Relaxed structures from a DFT study of these cases:
- C on O's site with added H near the interface of amorphous HfO2 on amorphous In3GaZn2O8
- C on O's site near the interface of amorphous HfO2 on amorphous In3GaZn2O8

They can include metastable forms and reference structures, such as a clean host or a free molecule. Learned potentials proposed many of the starting structures, and made any amorphous part.

A periodic cell (CGa10Hf40In30O159Zn20, charge +1, net moment 1 μB), relaxed in r2SCAN:
260
Lattice="11 0 0 0 11 0 0 0 26.6804" pbc="T T T"
O 4.364 5.733 0.342
In 1.725 9.246 0.278
O 5.08 10.981 0.507
Ga 0.824 4.077 0.739
O 3.473 8.25 0.736
O 10.494 5.382 0.901
In 9.61 1.827 0.953
Zn 5.076 1.849 1.079
O 0.404 7.771 1.122
O 7 5.283 1.421
Zn 6.902 7.377 1.43
O 7.422 9.654 1.484
O 8.849 7.332 1.579
In 9.616 9.382 1.795
O 0.571 2.608 1.904
O 0.701 10.194 1.913
In 1.86 0.944 2.013
O 1.937 5.04 1.975
In 4.858 9.492 1.968
In 3.657 6.491 2.119
Zn 7.226 0.399 2.317
In 8.877 5.248 2.331
O 3.564 2.145 2.395
Ga 0.735 6.446 2.402
O 9.238 0.397 2.474
O 6.412 2.254 2.519
Zn 5.921 4.102 2.454
O 9.131 3.184 2.752
O 5.386 7.593 2.755
O 3.127 10.398 2.942
Zn 3.025 3.777 3.28
O 2.115 7.317 3.304
O 4.593 5.002 3.47
O 5.783 10.688 3.543
O 10.51 5.898 3.652
In 1.549 9.228 3.725
Zn 4.261 0.861 3.805
O 10.276 9.075 3.885
Zn 7.748 2.43 3.966
In 10.99 3.393 3.955
O 0.694 1.272 4.227
O 7.891 5.608 4.224
In 9.952 0.114 4.507
In 5.786 6.571 4.645
In 9.245 7.361 4.65
O 1.858 3.908 4.786
O 7.294 8.088 4.838
O 8.011 0.68 4.926
In 6.645 9.924 5.319
O 3.516 1.363 5.452
O 9.809 3.697 5.619
O 7.065 3.086 5.676
O 3.873 6.913 5.672
O 1.868 9.231 5.782
Ga 8.088 4.65 5.852
In 1.554 1.226 6.185
In 2.638 5.271 6.16
O 6.324 5.505 6.343
O 4.751 9.71 6.331
O 10.702 0.039 6.493
O 9.884 7.942 6.528
Ga 3.389 8.448 6.551
Zn 5.492 3.572 6.829
Ga 4.261 0.421 6.864
In 7.618 1.402 6.952
Zn 0.318 9.156 6.958
O 7.49 10.331 7.182
O 5.564 1.56 7.41
O 1.051 5.598 7.41
O 3.814 4.214 7.456
O 8.808 5.318 7.461
In 10.642 4.027 7.597
O 2.726 0.332 7.849
O 0.877 2.297 7.876
Ga 9.108 7.087 7.917
O 9.114 2.323 8.009
Zn 6.389 6.077 8.141
O 2.938 8.07 8.326
In 10.333 0.56 8.52
O 6.332 4.058 8.727
O 7.514 7.608 8.726
O 0.54 9.743 8.841
Zn 1.47 6.726 8.947
In 7.035 9.739 9.103
O 10.42 7.076 9.221
Zn 2.152 1.964 9.303
Zn 5.419 1.303 9.445
In 8.101 3.423 9.546
In 4.332 4.444 9.495
In 2.667 9.855 9.451
O 7.294 1.089 9.611
O 4.925 10.351 9.598
O 10.184 4.295 9.711
O 9.084 10.031 9.719
O 5.312 6.404 9.78
O 3.992 2.451 9.863
O 2.676 5.61 10.227
Ga 10.527 8.815 10.24
O 10.467 1.202 10.453
O 2.32 0.468 10.7
Ga 9.874 5.956 10.69
O 1.327 7.913 10.714
O 8.047 5.349 10.829
In 3.771 7.248 10.885
In 7.006 7.12 11.001
In 8.544 0.627 11.218
O 1.683 2.989 11.157
O 6.628 9.126 11.196
O 9.187 7.67 11.317
O 8.537 2.796 11.526
In 10.64 3.05 11.475
O 3.506 9.108 11.645
Ga 5.101 10.135 11.588
Zn 0.771 0.39 11.81
In 3.528 1.91 11.914
O 10.838 9.696 12.031
O 5.382 0.902 12.134
In 2.084 4.782 12.117
O 4.059 4.015 12.17
O 10.767 5.216 12.203
Zn 7.94 4.405 12.484
O 5.268 6.682 12.531
In 1.359 8.381 12.765
O 10.789 1.54 13.062
In 9.109 8.819 13.075
O 8.192 10.783 13.065
Ga 5.084 4.973 13.328
O 2.224 6.488 13.413
O 2.525 0.972 13.542
O 6.857 2.518 13.682
O 5.182 9.961 13.665
C 6.7 3.832 13.805
O 10.668 7.608 13.909
O 7.595 7.682 13.883
Zn 5.739 8.114 13.869
O 1.23 3.925 13.967
Hf 6.323 0.636 14.235
Hf 0.136 5.705 14.288
Zn 3.361 10.381 14.321
Zn 9.629 0.729 14.482
Hf 1.1 2.021 14.652
O 2.208 8.776 14.695
O 4.233 5.285 15.015
O 4.958 1.968 15.254
O 9.436 5.327 15.25
O 8.01 0.476 15.442
Zn 7.953 6.645 15.408
Hf 3.075 7.001 15.383
O 0.359 10.973 15.363
O 10.26 2.472 15.464
O 4.848 7.989 15.631
Hf 5.573 3.901 15.953
O 1.312 6.045 15.953
O 5.81 10.815 16.229
O 2.298 2.278 16.27
O 3.034 10.649 16.282
O 6.709 5.493 16.416
O 7.298 2.832 16.545
Hf 9.15 3.72 16.513
Hf 1.243 9.784 16.624
Hf 4.208 1.104 16.936
O 7.626 7.937 16.977
Hf 5.776 8.95 17.161
Hf 7.686 0.897 17.342
O 2.545 7.807 17.36
O 10.744 8.212 17.354
O 4.355 3.5 17.469
O 0.12 4.175 17.55
O 9.419 10.71 17.697
Hf 2.015 3.323 17.915
Hf 0.852 6.55 17.898
O 8.705 4.851 18.125
O 9.224 2.158 18.183
Hf 8.997 8.806 18.327
O 5.853 1.285 18.37
Hf 7.04 6.059 18.355
O 1.211 10.703 18.447
O 5.313 7.43 18.453
O 4.454 9.932 18.506
O 7.171 10.013 18.517
O 3.282 1.83 18.722
O 2.2 5.17 18.827
O 0.837 2.194 19.136
Hf 10.446 0.601 19.224
O 5.985 4.77 19.287
Hf 10.076 3.742 19.425
Hf 3.626 8.173 19.413
Hf 5.163 2.997 19.498
O 8.309 7.233 19.506
O 10.693 5.899 19.561
O 1.486 7.691 19.725
O 10.01 9.457 19.978
Hf 5.865 10.728 20.045
Hf 2.442 0.68 20.154
O 6.779 2.433 20.522
O 9.771 1.989 20.682
O 8.659 4.535 20.66
O 3.612 6.613 20.731
O 2.662 9.712 20.739
O 4.469 1.047 20.768
Hf 1.524 5.756 20.752
O 5.04 9.062 20.91
O 0.564 0.197 21.017
O 0.441 4.007 21.082
Hf 9.276 6.36 21.149
O 4.231 3.715 21.166
Hf 0.654 9.079 21.213
O 7.314 10.654 21.375
O 2.242 1.933 21.76
O 0.099 6.988 21.908
Hf 7.505 3.477 21.981
Hf 0.236 2.141 22.115
O 8.017 7.618 22.107
Hf 4.4 5.506 22.276
O 6.409 5.196 22.376
O 2.254 5.627 22.616
Hf 3.878 9.13 22.617
Hf 4.122 2.153 22.679
Hf 8.181 9.534 22.677
O 1.94 8.571 22.836
O 10.201 9.403 22.797
O 4.164 0.027 23.128
O 8.859 5.351 23.055
O 6.184 2.364 23.241
O 8.925 2.596 23.255
O 4.798 7.379 23.295
O 0.569 0.674 23.733
O 4.037 4.048 23.658
O 0.435 3.255 23.829
Hf 7.258 6.584 23.811
Hf 1.345 6.888 23.883
O 7.256 8.647 24.276
O 8.603 10.92 24.252
Hf 9.724 4.209 24.545
O 3.198 1.829 24.572
Hf 7.513 1.7 24.668
Hf 10.488 10.245 24.709
O 6.119 0.192 24.914
O 10.922 5.907 24.916
O 3.729 9.19 24.87
O 5.75 5.788 24.994
O 2.795 6.313 25.1
Hf 4.113 0.113 25.274
Hf 1.163 1.886 25.279
O 0.573 8.504 25.253
O 8.027 3.513 25.455
O 8.404 6.251 25.48
Hf 3.854 4.308 25.626
Hf 4.492 7.38 25.611
Hf 7.262 9.902 26.095
O 10.836 0.553 26.215
O 10.58 3.113 26.196
O 9.271 9.146 26.219
O 2.156 3.502 26.283
Zn 6.749 4.671 26.302
O 5.289 3.132 26.358
Hf 10.015 7.111 26.366
O 2.379 0.303 26.519
O 7.918 0.969 26.63
O 6.042 8.285 26.574

A periodic cell (CGa10Hf40In30O159Zn20, charge +1, net moment 1 μB), relaxed in r2SCAN:
260
Lattice="11 0 0 0 11 0 0 0 26.6804" pbc="T T T"
O 4.33 5.739 0.327
In 1.721 9.255 0.269
O 5.07 0.005 0.518
Ga 0.83 4.086 0.747
O 3.468 8.258 0.734
O 10.506 5.398 0.907
In 9.624 1.83 0.961
Zn 5.083 1.877 1.075
O 0.399 7.789 1.129
O 7 5.298 1.437
Zn 6.909 7.393 1.428
O 7.422 9.65 1.484
O 8.855 7.341 1.585
In 9.626 9.386 1.807
O 0.585 2.611 1.911
O 0.717 10.207 1.923
In 1.885 0.951 1.994
O 1.94 5.045 1.992
In 4.87 9.501 1.963
In 3.67 6.498 2.121
Zn 7.233 0.412 2.276
In 8.888 5.264 2.337
O 3.577 2.161 2.4
Ga 0.742 6.46 2.404
O 9.246 0.4 2.49
O 6.421 2.263 2.527
Zn 5.939 4.11 2.478
O 9.147 3.198 2.762
O 5.395 7.604 2.768
O 3.147 10.413 2.944
Zn 3.033 3.792 3.284
O 2.128 7.328 3.304
O 4.607 5.012 3.482
O 5.811 10.701 3.544
O 10.526 5.908 3.665
In 1.575 9.242 3.732
Zn 4.285 0.874 3.799
O 10.298 9.084 3.904
Zn 7.774 2.411 3.963
In 0.005 3.395 3.966
O 7.919 5.617 4.24
O 0.713 1.283 4.257
In 9.986 0.117 4.532
In 5.813 6.575 4.659
In 9.277 7.37 4.683
O 1.876 3.899 4.803
O 7.323 8.092 4.871
O 8.051 0.687 4.957
In 6.68 9.942 5.315
O 3.547 1.358 5.459
O 7.116 3.085 5.676
O 9.845 3.677 5.651
O 3.889 6.891 5.687
O 1.913 9.233 5.79
Ga 8.138 4.65 5.856
In 1.591 1.251 6.208
In 2.646 5.256 6.179
O 4.791 9.697 6.343
O 6.362 5.503 6.358
O 10.753 0.045 6.536
O 9.965 7.935 6.559
Ga 3.424 8.434 6.56
Zn 5.543 3.57 6.779
Ga 4.303 0.413 6.86
In 7.683 1.421 6.984
Zn 0.384 9.17 6.989
O 7.532 10.34 7.186
O 5.61 1.561 7.398
O 3.858 4.162 7.419
O 8.861 5.325 7.461
O 1.095 5.521 7.496
In 10.627 3.986 7.668
O 2.782 0.34 7.871
O 0.925 2.288 7.94
Ga 9.214 7.065 7.951
O 9.155 2.319 8.085
Zn 6.5 6.057 8.162
O 2.975 8.047 8.335
In 10.411 0.569 8.572
O 6.421 4.05 8.731
O 7.61 7.574 8.758
O 0.615 9.71 8.896
Zn 1.537 6.661 9.005
In 7.106 9.697 9.077
Zn 2.231 1.965 9.338
O 10.475 7.008 9.302
Zn 5.464 1.321 9.407
In 4.427 4.448 9.416
In 2.756 9.847 9.461
O 7.342 1.144 9.639
O 5.01 10.382 9.574
In 8.085 3.359 9.731
O 9.158 10.016 9.716
O 10.117 4.232 9.805
O 5.377 6.399 9.81
O 4.059 2.479 9.931
O 2.812 5.497 10.279
Ga 10.588 8.764 10.252
O 10.508 1.201 10.521
O 2.373 0.47 10.705
Ga 9.833 5.885 10.799
O 1.453 7.793 10.752
In 3.814 7.232 10.936
In 7.08 7.088 11.027
O 8.037 5.25 11.148
O 6.752 9.155 11.149
In 8.572 0.552 11.219
O 1.766 2.93 11.304
O 9.23 7.654 11.347
Ga 5.211 10.116 11.536
In 10.639 3.028 11.598
O 3.579 9.17 11.557
O 8.519 2.673 11.733
Zn 0.837 0.371 11.852
In 3.625 1.798 11.949
O 10.971 9.625 12.042
In 2.104 4.745 12.147
O 5.555 0.875 12.178
O 10.944 5.203 12.167
O 4.575 3.715 12.44
O 5.465 7.061 12.522
In 1.477 8.246 12.771
Zn 7.661 4.038 12.862
O 10.83 1.497 13.126
O 2.957 6.412 13.116
In 9.265 8.816 13.095
O 8.223 10.742 13.067
C 5.659 4.066 13.249
O 2.558 0.944 13.566
Ga 4.735 5.745 13.602
O 5.184 9.968 13.689
O 10.805 7.422 13.808
O 1.227 3.936 13.998
Zn 5.983 8.268 14.007
O 7.8 7.825 14.08
Hf 6.359 0.5 14.224
O 9.005 4.58 14.29
Hf 10.869 5.503 14.338
Zn 3.354 10.365 14.386
Zn 9.691 0.723 14.572
Hf 1.127 2.003 14.7
O 2.25 8.723 14.66
O 5.081 1.925 15.039
O 8.049 0.384 15.416
O 4.225 5.474 15.397
O 0.407 10.979 15.396
Zn 8.207 6.725 15.523
O 10.335 2.481 15.582
O 4.912 8.103 15.638
Hf 5.656 3.889 15.688
Hf 3.086 7.15 15.684
O 1.386 6.021 15.798
O 2.393 2.381 16.245
O 9.878 5.909 16.192
O 5.818 10.835 16.206
O 7.35 2.753 16.275
O 6.933 5.376 16.261
O 3.026 10.724 16.32
Hf 9.076 3.85 16.356
Hf 1.24 9.808 16.741
Hf 4.285 1.205 16.874
O 7.581 7.928 17.049
Hf 5.778 8.984 17.233
Hf 7.723 0.897 17.32
O 4.657 3.369 17.292
O 2.497 7.981 17.41
O 10.732 8.26 17.375
O 0.028 4.119 17.553
Hf 0.449 6.32 17.607
O 9.447 10.678 17.676
Hf 1.913 3.323 17.915
O 9.141 2.088 18.231
O 8.535 4.652 18.169
Hf 7.01 6.031 18.279
O 5.896 1.29 18.351
O 5.227 7.421 18.394
Hf 8.986 8.805 18.357
O 4.458 9.964 18.542
O 7.187 10.041 18.533
O 1.21 10.714 18.508
O 3.299 1.935 18.691
O 2.069 5.217 18.654
O 0.794 2.161 19.118
Hf 10.392 0.581 19.269
O 5.892 4.851 19.279
Hf 5.197 3.028 19.448
Hf 9.953 3.69 19.414
Hf 3.559 8.207 19.424
O 10.593 5.902 19.491
O 8.253 7.177 19.476
O 1.457 7.774 19.823
O 9.949 9.487 20.019
Hf 2.439 0.724 20.125
Hf 5.853 10.747 20.062
O 6.768 2.478 20.523
Hf 1.468 5.821 20.628
O 3.584 6.567 20.615
O 4.459 1.068 20.745
O 9.736 1.977 20.707
O 8.631 4.527 20.701
O 2.67 9.774 20.77
O 5.03 9.066 20.921
O 0.561 0.224 21.022
O 0.409 4.021 21.015
O 4.237 3.713 21.132
Hf 9.232 6.361 21.141
Hf 0.653 9.104 21.23
O 7.296 10.681 21.398
O 2.236 1.966 21.737
O 0.044 6.989 21.886
Hf 7.462 3.504 22.02
Hf 0.239 2.187 22.096
O 7.991 7.635 22.097
Hf 4.356 5.519 22.202
O 6.371 5.221 22.38
O 2.218 5.658 22.513
Hf 3.866 9.165 22.623
Hf 4.113 2.18 22.659
Hf 8.17 9.547 22.684
O 1.928 8.581 22.84
O 10.184 9.408 22.819
O 4.166 0.063 23.13
O 8.815 5.358 23.071
O 6.16 2.38 23.267
O 8.889 2.619 23.283
O 4.758 7.384 23.269
O 4.001 4.082 23.616
O 0.561 0.696 23.732
O 0.415 3.28 23.82
Hf 7.232 6.597 23.809
Hf 1.326 6.872 23.831
O 7.238 8.658 24.277
O 8.591 10.932 24.271
O 3.194 1.865 24.568
Hf 9.7 4.225 24.558
Hf 7.5 1.718 24.695
Hf 10.485 10.258 24.71
O 6.117 0.201 24.927
O 10.909 5.918 24.905
O 3.73 9.219 24.871
O 5.738 5.805 25.001
O 2.784 6.312 25.05
Hf 4.112 0.144 25.273
Hf 1.153 1.907 25.271
O 0.567 8.51 25.25
O 8.021 3.525 25.495
O 8.394 6.271 25.487
Hf 3.848 4.313 25.593
Hf 4.466 7.389 25.601
Hf 7.262 9.901 26.092
O 10.837 0.569 26.22
O 10.58 3.127 26.202
O 9.271 9.156 26.224
O 5.288 3.14 26.335
O 2.152 3.524 26.278
Zn 6.737 4.698 26.314
Hf 10.019 7.125 26.358
O 2.377 0.322 26.516
O 6.026 8.292 26.574
O 7.911 0.975 26.659

A periodic cell (CGa10Hf40In30O159Zn20, charge +2), relaxed in r2SCAN:
260
Lattice="11 0 0 0 11 0 0 0 26.6804" pbc="T T T"
In 1.726 9.256 0.287
O 4.352 5.726 0.354
O 5.073 10.99 0.521
Ga 0.834 4.083 0.748
O 3.468 8.251 0.75
O 10.509 5.394 0.914
In 9.618 1.834 0.952
Zn 5.062 1.867 1.057
O 0.396 7.789 1.141
O 6.977 5.292 1.429
Zn 6.905 7.391 1.433
O 7.439 9.639 1.478
O 8.852 7.332 1.599
In 9.626 9.392 1.801
O 0.555 2.62 1.906
O 0.716 10.21 1.929
In 1.862 0.964 2.035
O 1.925 5.026 2.025
In 4.856 9.499 1.98
In 3.646 6.486 2.127
Zn 7.231 0.415 2.245
In 8.861 5.259 2.317
O 3.549 2.188 2.366
Ga 0.725 6.451 2.409
O 9.241 0.407 2.483
O 6.367 2.254 2.538
Zn 5.897 4.111 2.463
O 9.106 3.197 2.731
O 5.38 7.597 2.761
O 3.149 10.427 2.964
Zn 3.011 3.771 3.348
O 2.109 7.316 3.32
O 4.571 5.007 3.493
O 5.834 10.696 3.527
Zn 4.348 0.918 3.731
O 10.513 5.87 3.668
In 1.571 9.241 3.725
Zn 7.746 2.415 3.946
In 10.954 3.444 3.928
O 10.289 9.087 3.889
O 0.711 1.317 4.201
O 7.886 5.638 4.213
In 9.995 0.136 4.509
In 5.78 6.592 4.633
In 9.249 7.375 4.644
O 1.824 3.845 4.879
O 7.293 8.094 4.892
O 8.056 0.701 4.952
O 3.588 1.526 5.349
In 6.703 9.96 5.322
O 7.035 3.094 5.642
O 9.746 3.641 5.603
O 3.877 6.923 5.703
Ga 8.045 4.665 5.825
O 1.882 9.212 5.781
In 1.602 1.513 6.115
In 2.595 5.318 6.19
O 4.76 9.802 6.241
O 6.28 5.494 6.317
O 10.769 0.126 6.49
O 9.86 8.026 6.514
Ga 3.441 8.507 6.498
Ga 4.292 0.527 6.723
Zn 5.436 3.587 6.764
In 7.656 1.465 6.938
Zn 0.334 9.197 6.938
O 7.49 10.4 7.225
O 5.594 1.595 7.402
O 3.755 4.195 7.449
O 8.789 5.38 7.407
O 0.954 5.602 7.372
In 10.531 4.039 7.577
O 2.764 0.54 7.725
O 0.859 2.385 7.9
Ga 9.018 7.165 7.861
O 9.079 2.42 8.114
Zn 6.345 6.097 8.105
O 3.108 8.276 8.314
In 10.39 0.614 8.49
O 6.292 4.081 8.661
O 7.418 7.644 8.669
O 0.614 9.778 8.831
In 7.056 9.752 9.136
Zn 1.022 6.085 9.227
O 10.235 7.172 9.232
Zn 2.147 2.123 9.334
In 2.728 10.119 9.261
Zn 5.403 1.277 9.388
In 4.356 4.429 9.478
O 4.906 10.382 9.625
O 7.28 1.129 9.697
In 7.894 3.323 9.655
O 5.22 6.418 9.75
O 9.128 10.055 9.716
O 10.574 4.562 9.777
O 4.025 2.452 9.891
O 2.668 5.477 10.218
In 3.449 7.421 10.223
Ga 10.591 8.825 10.168
O 10.563 1.236 10.416
O 2.346 0.532 10.687
O 7.963 5.256 10.743
Ga 9.72 6.003 10.729
O 1.21 7.624 10.698
In 6.886 7.063 10.986
In 8.649 0.627 11.222
O 1.785 3.035 11.227
O 6.594 9.109 11.172
In 10.742 3.091 11.446
O 8.999 7.611 11.405
O 8.652 2.784 11.513
O 3.445 8.988 11.588
Ga 5.051 10.053 11.605
Zn 0.805 0.357 11.797
In 3.594 1.876 11.934
O 10.912 9.624 11.946
O 5.406 0.84 12.205
O 4.271 3.966 12.224
In 2.348 4.767 12.214
O 10.27 5.097 12.403
Zn 8.376 4.474 12.589
O 5.665 6.582 12.706
In 1.467 8.316 12.691
O 10.821 1.508 13.027
In 9.17 8.814 13.085
O 8.243 10.795 13.058
Ga 5.22 4.97 13.425
O 2.551 0.945 13.542
O 2.215 6.431 13.453
C 6.901 3.745 13.618
O 6.996 2.514 13.659
O 5.148 9.882 13.655
O 10.746 7.572 13.841
O 1.239 3.918 13.894
Zn 5.827 8.075 13.946
Hf 6.303 0.529 14.238
Hf 0.136 5.683 14.29
O 7.705 8.06 14.273
Zn 3.34 10.338 14.338
Zn 9.627 0.727 14.468
Hf 1.106 2.002 14.628
O 2.215 8.734 14.686
O 4.243 5.229 15.028
O 5.033 1.965 15.239
O 9.448 5.352 15.318
O 7.991 0.51 15.432
O 10.264 2.496 15.409
Hf 3.068 6.987 15.414
O 0.358 10.979 15.357
Zn 8.022 6.692 15.488
O 4.843 7.943 15.667
Hf 5.551 3.881 16.026
O 1.315 6 15.984
O 2.315 2.29 16.242
O 5.773 10.758 16.184
O 3.008 10.637 16.285
O 6.725 5.473 16.386
O 7.322 2.853 16.517
Hf 9.188 3.718 16.544
Hf 1.214 9.772 16.635
Hf 4.204 1.074 16.921
O 7.604 7.883 17.094
Hf 5.774 8.918 17.184
Hf 7.701 0.905 17.343
O 2.521 7.81 17.361
O 10.723 8.199 17.362
O 4.342 3.502 17.488
O 0.11 4.134 17.564
O 9.421 10.697 17.696
Hf 2.005 3.305 17.914
Hf 0.844 6.545 17.912
O 8.706 4.845 18.146
O 9.223 2.144 18.183
O 5.856 1.287 18.334
Hf 7.056 6.05 18.362
Hf 8.989 8.801 18.363
O 1.199 10.684 18.447
O 5.289 7.408 18.47
O 4.457 9.927 18.501
O 7.171 10.027 18.511
O 3.282 1.797 18.694
O 2.191 5.147 18.83
O 0.844 2.172 19.145
Hf 10.443 0.585 19.238
O 5.983 4.74 19.256
Hf 3.621 8.168 19.429
Hf 5.164 2.977 19.516
Hf 10.078 3.73 19.455
O 8.309 7.216 19.545
O 10.693 5.882 19.574
O 1.483 7.681 19.732
O 10.004 9.461 19.997
Hf 5.866 10.721 20.049
Hf 2.442 0.674 20.154
O 6.781 2.412 20.526
O 9.774 1.977 20.689
O 8.658 4.52 20.678
O 3.607 6.602 20.736
O 2.66 9.708 20.744
O 4.469 1.044 20.76
Hf 1.526 5.744 20.761
O 5.036 9.06 20.911
O 0.568 0.187 21.023
O 0.443 3.994 21.094
O 4.236 3.71 21.172
Hf 9.275 6.347 21.176
Hf 0.657 9.071 21.23
O 7.314 10.639 21.375
O 2.246 1.926 21.76
O 0.102 6.983 21.916
Hf 7.497 3.466 21.994
Hf 0.242 2.125 22.128
O 8.025 7.616 22.129
Hf 4.401 5.507 22.288
O 6.409 5.192 22.382
O 2.252 5.622 22.625
Hf 3.879 9.13 22.628
Hf 4.12 2.15 22.688
Hf 8.182 9.534 22.69
O 1.942 8.569 22.845
O 10.202 9.403 22.809
O 4.168 0.027 23.132
O 8.852 5.345 23.073
O 6.182 2.358 23.251
O 8.916 2.591 23.267
O 4.799 7.378 23.299
O 0.575 0.67 23.743
O 4.035 4.044 23.659
O 0.438 3.248 23.832
Hf 7.255 6.583 23.824
Hf 1.344 6.884 23.892
O 7.251 8.647 24.285
O 8.6 10.921 24.27
O 3.201 1.829 24.578
Hf 9.731 4.198 24.551
Hf 7.505 1.703 24.689
Hf 10.49 10.243 24.72
O 6.118 0.19 24.928
O 10.916 5.907 24.921
O 3.727 9.189 24.877
O 5.741 5.787 25.002
O 2.793 6.309 25.105
Hf 4.112 0.111 25.282
Hf 1.168 1.884 25.292
O 0.578 8.502 25.264
O 8.039 3.511 25.475
O 8.396 6.263 25.501
Hf 3.859 4.306 25.628
Hf 4.484 7.379 25.624
Hf 7.267 9.891 26.093
O 10.833 0.555 26.223
O 10.591 3.12 26.2
O 9.277 9.143 26.223
O 5.309 3.128 26.331
O 2.163 3.505 26.294
Zn 6.756 4.678 26.306
Hf 10.019 7.114 26.371
O 2.377 0.307 26.522
O 6.034 8.287 26.579
O 7.906 0.969 26.66
